Calculated properties

We ran r²SCAN on a Ga atom (neighbours O at 1.82, 1.84, 1.89 and 2.02 Å; nearest metal Ga at 2.77 Å; 2.45 Å from the defect) at an O vacancy (charge +2; the missing O was bonded to 3 Ga; nearest metals Ga at 2.4 Å, Ga at 2.4 Å, Ga at 3.0 Å, Ga at 3.2 Å and Ga at 3.5 Å) in am-Ga2O3 (remark: such values missed their lab check; a learned potential made the glass; includes a lasting rearrangement of the glass) and found that its ⁷¹Ga quadrupole coupling C_Q (eQV_zz/h) is 48.7 MHz and its electric-field-gradient (EFG) asymmetry η is 0.49.
We ran HSE06 on r2SCAN geometries on a Ga atom (neighbours O at 1.82, 1.88 and 1.89 Å; H at 1.63 Å; nearest metal Zn at 3.16 Å; 1.63 Å from the defect) at an O vacancy holding one H (charge +1; as H on metal; the missing O was bonded to 2 Ga and 1 Zn; nearest metals Ga at 1.7 Å, Zn at 1.8 Å, Ga at 2.8 Å, Zn at 3.4 Å and Ga at 3.7 Å) in amorphous InGaZnO4 of low density (5.24 g/cm³) (remark: such values missed their lab check; a learned potential made the glass; the structure isn't a minimum in HSE06; includes a lasting rearrangement of the glass) and found that its ⁷¹Ga quadrupole coupling C_Q (eQV_zz/h) is 10.0 MHz and its electric-field-gradient (EFG) asymmetry η is 0.81.
We ran LAK on r2SCAN geometries on a Ga atom (bonded to 5 O; to 6 O without the defect; 3.44 Å from the defect) at interstitial H (charge -1; as H on metal; nearest metals Ga at 1.6 Å, Ga at 2.0 Å, Ga at 2.4 Å, In at 3.1 Å and Ga at 3.2 Å) in amorphous In-Ga oxide (In:Ga = 1:5) (remark: such values missed their lab check; a learned potential made the glass; usually not the lowest form at this charge) and found that its ⁷¹Ga quadrupole coupling C_Q (eQV_zz/h) is 25.5 MHz.
When a Ga atom (bonded to 4 O and 1 H; to 4 O without the defect; 1.75 Å from the defect) at an O vacancy holding one H (charge -1; as H on metal; the missing O was bonded to 1 In and 2 Ga; nearest metals Ga at 1.6 Å, Ga at 2.2 Å, In at 2.5 Å, Ga at 2.7 Å and Ga at 3.5 Å) in a-InGaZnO (In:Ga:Zn = 2:3:1) is calculated with HSE06 on r2SCAN geometries (remark: such values missed their lab check; a learned potential made the glass; it may ionize in a larger cell; metals trap two of the electrons, and in HSE06 such forms are almost never as stable as charge +1), the ⁷¹Ga quadrupole coupling C_Q (eQV_zz/h) is -15.6 MHz.
When a Ga atom (bonded to 4 O; to 5 O without the defect; 2.39 Å from the defect) at an O vacancy holding one H (charge +1; as H on metal; the missing O was bonded to 3 Ga; nearest metals Ga at 1.8 Å, Ga at 2.2 Å, Ga at 2.4 Å, Ga at 3.3 Å and Ga at 3.5 Å) in amorphous gallium-zinc oxide (5:1 Ga:Zn) is calculated with r²SCAN (remark: such values missed their lab check; a learned potential made the glass), the ⁷¹Ga quadrupole coupling C_Q (eQV_zz/h) is 38.2 MHz and the electric-field-gradient (EFG) asymmetry η is 0.30.
We ran HSE06 on r2SCAN geometries on a Ga atom (bonded to 4 O at 1.82 to 1.87 Å) (the lower in coupling of 2 such) in a-InGaZnO (In:Ga:Zn = 1:2:1) (defect-free, quenched sample 4) (remark: such values missed their lab check; a learned potential made the glass) and found that its ⁷¹Ga quadrupole coupling C_Q (eQV_zz/h) is -18.3 MHz.
When a Ga atom (bonded to 6 O; 2.80 Å from the defect) at interstitial H (charge -1; as a hydroxyl; nearest metals Ga at 2.4 Å, Ga at 2.4 Å, Ga at 2.4 Å, Ga at 2.5 Å and Ga at 2.8 Å) in a-InGaZnO (In:Ga:Zn = 1:4:1) is calculated with LAK on r2SCAN geometries (remark: such values missed their lab check; a learned potential made the glass; it may ionize in a larger cell; metals trap two of the electrons, and in HSE06 such forms are almost never as stable as charge +1), the ⁷¹Ga quadrupole coupling C_Q (eQV_zz/h) is -14.8 MHz.
When a Ga atom (bonded to 4 O; 3.57 Å from the defect) at an O vacancy (charge +2; the missing O was bonded to 1 Ga and 2 Zn; nearest metals Zn at 2.0 Å, Ga at 2.1 Å, Zn at 2.3 Å, In at 3.5 Å and Ga at 3.6 Å) in a-InGaZnO (In:Ga:Zn = 4:2:3) is calculated with HSE06 on r2SCAN geometries (remark: such values missed their lab check; a learned potential made the glass), the ⁷¹Ga quadrupole coupling C_Q (eQV_zz/h) is 20.0 MHz.